Calculated properties

crystal & symmetry & method & mass per unit volume [g/cm³] & E$_{hull}$ (compound itself excluded from the hull) [meV per atom] & cohesive energy (E$_{coh}$) [eV per atom] & total density of states (TDOS) at E$_F$ [per eV per atom] & experiment \\
\hline
TlCuSe$_2$ & #122 & r2SCAN & 6.88 & -1 & 3.06 & 0.03 & density 7.11 g/cm³ (chalcopyrite, L.T.) \\
LaNiBN & P4/nmm & r2SCAN & 7.12 & 4 & 5.93 & 0.44 & - \\